Calculated properties

crystal	case	method	remark	built-in potential difference at zero D field (electron SBH, top minus bottom) [V]
a shorted capacitor of polar (Pca21) Hf0.5Zr0.5O2 (111) between Rh(111) electrodes	6 cation planes thick, ordered alloy, fcc Rh strained to fit the film, abrupt single-domain model, polarization counted from cubic fluorite, with 1/2 N added for each outermost cation at its top interface	TASK on r²SCAN+rVV10 geometries	not checked against measurements; such voltages were far off in lab checks, mostly with the wrong sign	0.42
MFM capacitor at V = 0 (film: Pca21 Hf0.5Zr0.5O2 (001), both electrodes: Mo (110))	8 cation planes thick, ordered alloy, bcc Mo strained to fit the film, abrupt single-domain model, polarization counted from cubic fluorite, with V in place of all the outermost cations and 1/2 O added for each outermost cation at its top interface	RPBE on r²SCAN+rVV10 geometries	not checked against measurements; sensitive to spin; such voltages were far off in lab checks, mostly with the wrong sign	0.64
MFM capacitor at V = 0 (film: Pca21 Hf0.5Zr0.5O2 (111), both electrodes: Ru (0001))	6 cation planes thick, ordered alloy, hcp Ru strained to fit the film, abrupt single-domain model, polarization counted from cubic fluorite, with Al in place of the metal of the electrode's first plane at its top interface	PBEsol on r²SCAN+rVV10 geometries	not checked against measurements; such voltages were far off in lab checks, mostly with the wrong sign	-0.51
MFM capacitor at V = 0 (film: Pca21 Hf0.5Zr0.5O2 (001), both electrodes: W (110))	8 cation planes thick, ordered alloy, bcc W strained to fit the film, abrupt single-domain model, polarization counted from cubic fluorite, with 1/2 N added for each outermost cation at its top interface	RPBE on r²SCAN+rVV10 geometries	not checked against measurements; such voltages were far off in lab checks, mostly with the wrong sign	0.04